Simulation summary

orthorhombic Pd₂Te (Pnma); r²SCAN; Pd 4d orbital occupancy per atom 9.3; normalized first moment of the occupied Pd 4d projected density of states about E_F -2.99 eV; Te 5s orbital occupancy per atom 1.7; normalized first moment of the occupied Te 5s projected density of states about E_F -12.55 eV; Te 5p orbital occupancy per atom 4.0; normalized first moment of the occupied Te 5p projected density of states about E_F -4.69 eV
orthorhombic BaPt₅Sn₃ (Cmcm); r²SCAN; Ba 5p orbital occupancy per atom 6.0; normalized first moment of the occupied Ba 5p projected density of states about E_F -13.68 eV; Pt 5d orbital occupancy per atom 9.1; normalized first moment of the occupied Pt 5d projected density of states about E_F -3.20 eV; Sn 5s orbital occupancy per atom 1.5; normalized first moment of the occupied Sn 5s projected density of states about E_F -8.05 eV
monoclinic BaMoF₇ (P2₁/c); r2SCAN+U; Ba 5p orbital occupancy per atom 5.9; VBM-referenced center of mass of the occupied Ba 5p partial DOS -10.00 eV; Mo 4d orbital occupancy per atom 3.1; VBM-referenced center of mass of the occupied Mo 4d partial DOS -5.36 eV; F 2p orbital occupancy per atom 5.6; VBM-referenced center of mass of the occupied F 2p partial DOS -3.86 eV
rhombohedral Ba₄Ru₃NbO₁₂ (R3̄m); r²SCAN; Ba 5p orbital occupancy per atom 5.9; normalized first moment of the occupied Ba 5p projected density of states about E_F -12.51 eV; Ru 4d orbital occupancy per atom 6.0; normalized first moment of the occupied Ru 4d projected density of states about E_F -3.65 eV; Nb 4d orbital occupancy per atom 2.6; normalized first moment of the occupied Nb 4d projected density of states about E_F -5.37 eV
tetragonal VW₇ (P4/mmm); r²SCAN; V 3d orbital occupancy per atom 3.9; normalized first moment of the occupied V 3d projected density of states about E_F -1.97 eV; W 5d orbital occupancy per atom 4.9; normalized first moment of the occupied W 5d projected density of states about E_F -3.00 eV
BaAuAl (P213); r²SCAN; Ba 5p orbital occupancy per atom 6.0; normalized first moment of the occupied Ba 5p projected density of states about E_F -14.02 eV; Au 5d orbital occupancy per atom 9.7; normalized first moment of the occupied Au 5d projected density of states about E_F -5.12 eV; Al 3p orbital occupancy per atom 2.8; normalized first moment of the occupied Al 3p projected density of states about E_F -2.12 eV
monoclinic Cu₂InTe₃ (Cc); r2SCAN+rVV10; Cu 3d orbital occupancy per atom 9.8; normalized first moment of the occupied Cu 3d projected density of states about E_F -2.46 eV; In 5s orbital occupancy per atom 1.2; normalized first moment of the occupied In 5s projected density of states about E_F -6.06 eV; In 5p orbital occupancy per atom 1.7; Te 5s orbital occupancy per atom 1.8
monoclinic NH₄FeBP₂O₈(OH) (P2₁/c); r2SCAN+U; N 2p orbital occupancy per atom 4.2; VBM-referenced center of mass of the occupied N 2p partial DOS -6.97 eV; H 1s orbital occupancy per atom 0.4; VBM-referenced center of mass of the occupied H 1s partial DOS -7.05 eV; Fe 3d orbital occupancy per atom 5.6; VBM-referenced center of mass of the occupied Fe 3d partial DOS -5.55 eV
orthorhombic Y₂NiRhAl₄ (Amm2); r²SCAN; Y 4d orbital occupancy per atom 2.1; normalized first moment of the occupied Y 4d projected density of states about E_F -2.28 eV; Ni 3d orbital occupancy per atom 8.9; normalized first moment of the occupied Ni 3d projected density of states about E_F -2.09 eV; Rh 4d orbital occupancy per atom 8.5; normalized first moment of the occupied Rh 4d projected density of states about E_F -2.93 eV
triclinic ZnInGaTe₂Se₂ (P1); r2SCAN+rVV10; Zn 3d orbital occupancy per atom 10; VBM-referenced center of mass of the occupied Zn 3d partial DOS -6.68 eV; In 5s orbital occupancy per atom 1.1; VBM-referenced center of mass of the occupied In 5s partial DOS -5.93 eV; In 5p orbital occupancy per atom 1.7; Ga 4s orbital occupancy per atom 1.1
tetragonal Ra₃Sc₂S₆ (I4/mmm); r2SCAN+rVV10; Sc 3d orbital occupancy per atom 1.7; S 3p orbital occupancy per atom 5.1; VBM-referenced center of mass of the occupied S 3p partial DOS -2.03 eV
rhombohedral NpTeO₆ (R3̄); r²SCAN; Te 5p orbital occupancy per atom 1.1; VBM-referenced center of mass of the occupied Te 5p partial DOS -5.45 eV; O 2p orbital occupancy per atom 4.7; VBM-referenced center of mass of the occupied O 2p partial DOS -2.35 eV
monoclinic Ba₈Ag₂Ge (Cm); r²SCAN; Ge 4p orbital occupancy per atom 4.4; normalized first moment of the occupied Ge 4p projected density of states about E_F -1.19 eV
cubic Yb₄Os₆O₁₉ (I23); r²SCAN; Yb 5d orbital occupancy per atom 0.9; normalized first moment of the occupied Yb 5d projected density of states about E_F -4.83 eV; Yb 4f orbital occupancy per atom 13.3; normalized first moment of the occupied Yb 4f projected density of states about E_F -1.50 eV; Os 5d orbital occupancy per atom 5.5; normalized first moment of the occupied Os 5d projected density of states about E_F -4.85 eV
tetragonal Pu₄Sn₃O₄ (I4/mmm); r²SCAN; Pu 6d orbital occupancy per atom 1.6; normalized first moment of the occupied Pu 6d projected density of states about E_F -4.45 eV; Pu 5f orbital occupancy per atom 5.2; normalized first moment of the occupied Pu 5f projected density of states about E_F -1.27 eV; Sn 5s orbital occupancy per atom 1.4; normalized first moment of the occupied Sn 5s projected density of states about E_F -6.94 eV
C28H22Ag2Cl2O8 (P-1); r2SCAN+rVV10; Ag 4d orbital occupancy per atom 9.8; VBM-referenced center of mass of the occupied Ag 4d partial DOS -2.87 eV; H 1s orbital occupancy per atom 0.7; VBM-referenced center of mass of the occupied H 1s partial DOS -6.28 eV; C 2p orbital occupancy per atom 2.9; VBM-referenced center of mass of the occupied C 2p partial DOS -5.21 eV
triclinic TiSn₄O₁₀ (P1̄); r²SCAN; Ti 3d orbital occupancy per atom 1.9; VBM-referenced center of mass of the occupied Ti 3d partial DOS -3.29 eV; Sn 5s orbital occupancy per atom 0.6; VBM-referenced center of mass of the occupied Sn 5s partial DOS -6.74 eV; Sn 5p orbital occupancy per atom 0.9; VBM-referenced center of mass of the occupied Sn 5p partial DOS -4.06 eV
La2Mg4IrAg (Amm2); r²SCAN; Ag 4d orbital occupancy per atom 9.8; normalized first moment of the occupied Ag 4d projected density of states about E_F -5.60 eV
monoclinic PbCu₆O₂(SeO₃)₂Cl₅ (C2/m); r2SCAN+U+rVV10; Pb 6s orbital occupancy per atom 1.9; VBM-referenced center of mass of the occupied Pb 6s partial DOS -6.07 eV; Pb 6p orbital occupancy per atom 0.9; VBM-referenced center of mass of the occupied Pb 6p partial DOS -3.43 eV; Cu 3d orbital occupancy per atom 9.3; VBM-referenced center of mass of the occupied Cu 3d partial DOS -3.29 eV
orthorhombic C₁₀H₅N₃O₂ (Pna2₁); r2SCAN+rVV10; C 2p orbital occupancy per atom 2.7; VBM-referenced center of mass of the occupied C 2p partial DOS -4.49 eV; H 1s orbital occupancy per atom 0.7; VBM-referenced center of mass of the occupied H 1s partial DOS -5.34 eV; O 2p orbital occupancy per atom 4.4; VBM-referenced center of mass of the occupied O 2p partial DOS -2.99 eV
Sr3FeSn2O9 (P-3m1); r2SCAN+U; O 2p orbital occupancy per atom 5.2; normalized first moment of the occupied O 2p projected density of states about E_F -2.42 eV
ThAl4C4 (I4/m); r²SCAN; Th 6d orbital occupancy per atom 2.1; Th 5f orbital occupancy per atom 0.8; VBM-referenced center of mass of the occupied Th 5f partial DOS -1.98 eV; Al 3p orbital occupancy per atom 1.5; C 2p orbital occupancy per atom 3.7; VBM-referenced center of mass of the occupied C 2p partial DOS -2.67 eV
LiLuMnO3 (Cmcm); r2SCAN+U; Lu 5d orbital occupancy per atom 1.2; VBM-referenced center of mass of the occupied Lu 5d partial DOS -3.56 eV; Lu 4f orbital occupancy per atom 14; VBM-referenced center of mass of the occupied Lu 4f partial DOS -3.65 eV; Mn 3d orbital occupancy per atom 5.2; VBM-referenced center of mass of the occupied Mn 3d partial DOS -2.63 eV
cubic Co₃MnTe₄ (P4̄3m); r²SCAN; Te 5p orbital occupancy per atom 4.6; normalized first moment of the occupied Te 5p projected density of states about E_F -3.12 eV
trigonal NaTl₃W₂O₈ (P3̄m1); r²SCAN; Tl 6s orbital occupancy per atom 1.9; VBM-referenced center of mass of the occupied Tl 6s partial DOS -2.66 eV; Tl 6p orbital occupancy per atom 0.5; VBM-referenced center of mass of the occupied Tl 6p partial DOS -2.98 eV; W 5d orbital occupancy per atom 3.2; VBM-referenced center of mass of the occupied W 5d partial DOS -3.96 eV
orthorhombic K₂NaI₃ (Immm); r2SCAN+rVV10; K 3p orbital occupancy per atom 6.0; VBM-referenced center of mass of the occupied K 3p partial DOS -12.34 eV; I 5p orbital occupancy per atom 5.7; VBM-referenced center of mass of the occupied I 5p partial DOS -0.74 eV
trigonal Hg₃UF₆ (P3̄1m); r2SCAN+rVV10; F 2p orbital occupancy per atom 5.4; normalized first moment of the occupied F 2p projected density of states about E_F -5.08 eV
monoclinic V₇W₂Mo₂ (C2/m); r²SCAN; V 3d orbital occupancy per atom 3.9; normalized first moment of the occupied V 3d projected density of states about E_F -1.52 eV; W 5d orbital occupancy per atom 5.1; normalized first moment of the occupied W 5d projected density of states about E_F -2.29 eV; Mo 4d orbital occupancy per atom 5.4; normalized first moment of the occupied Mo 4d projected density of states about E_F -2.21 eV
trigonal Mn₄Au₂CN (P3̄m1); r²SCAN; Mn 3d orbital occupancy per atom 5.5; normalized first moment of the occupied Mn 3d projected density of states about E_F -3.28 eV; Au 5d orbital occupancy per atom 9.7; normalized first moment of the occupied Au 5d projected density of states about E_F -4.89 eV; C 2p orbital occupancy per atom 3.6; normalized first moment of the occupied C 2p projected density of states about E_F -4.33 eV
tetragonal CsRbK₂OCl₂ (I4mm); r2SCAN+rVV10; O 2p orbital occupancy per atom 5.4; VBM-referenced center of mass of the occupied O 2p partial DOS -0.47 eV; Cl 3p orbital occupancy per atom 5.8; VBM-referenced center of mass of the occupied Cl 3p partial DOS -4.16 eV
triclinic C₁₅H₁₈N₂O₅ (P1̄); r2SCAN+rVV10; N 2p orbital occupancy per atom 3.7; VBM-referenced center of mass of the occupied N 2p partial DOS -4.94 eV
trigonal Ge₅As₂Te₈ (P3̄m1); r2SCAN+rVV10; As 4p orbital occupancy per atom 3.0; normalized first moment of the occupied As 4p projected density of states about E_F -4.52 eV; Te 5s orbital occupancy per atom 1.8; normalized first moment of the occupied Te 5s projected density of states about E_F -11.64 eV; Te 5p orbital occupancy per atom 4.1; normalized first moment of the occupied Te 5p projected density of states about E_F -3.28 eV